Calculated properties

| Crystal | Space group | Case | Theory | Remark | Principal ²⁹Si hyperfine value (smallest in size) [MHz] | Principal ²⁹Si hyperfine value (middle in size) [MHz] | Principal ²⁹Si hyperfine value (largest in size) [MHz] |
|---|---|---|---|---|---|---|---|
| zinc-blende SiGe | F-43m | Zn on Si's site, an ordered alloy, charge 0, spin 1, about C3v symmetry, nucleus: Si with 4 Ge at 2.39 to 2.41 Å, 4.68 Å from the atom with the most spin, mean of 3 alike | HSE06 | probably depends on the cell's size; the isotropic part lacks core polarization | 0.11 | -0.33 | -3.56 |
| diamond cubic Si | No. 227 | substitutional tin atom neighboring a nickel interstitial defect, charge +1, spin 1/2, about Cs symmetry, nucleus: Si with 4 Si at 2.36 Å, 5.9 Å from the atom with the most spin, mean of 2 alike | HSE06 | sensitive to the k-mesh; the isotropic part lacks core polarization | -3.99 | -4.31 | -10.6 |
| 4H-CSi | No. 186 | phosphorus replacing carbon neighboring an oxygen interstitial defect, 4H polytype, charge 0, spin 1/2, on the quasi-cubic site of C, about C1 symmetry, nucleus: Si with 1 O at 1.62 Å and 3 C at 1.85 to 1.89 Å, with the most spin | HSE06 | this charge is never the stable one; probably depends on the cell's size; sensitive to the k-mesh; the isotropic part lacks core polarization | -94.8 | -95.0 | -141 |
| beta-Si3N4 | P63/m | interstitial Rh, charge -2, spin 1/2, about C3h symmetry, nucleus: Si with 4 N at 1.73 to 1.75 Å, 3.08 Å from the atom with the most spin, mean of 6 alike | HSE06 | this charge is never the stable one; the isotropic part lacks core polarization | 1.92 | 2.70 | 2.91 |
| Si2N2O | Cmc21 | Al on Si's site next to Al on Si's site, charge -1, spin 1/2, about C1 symmetry, nucleus: Si with 1 O at 1.62 Å and 3 N at 1.71 to 1.73 Å, 1.73 Å from the atom with the most spin | HSE06 | the isotropic part lacks core polarization | 30.3 | 31.5 | 31.7 |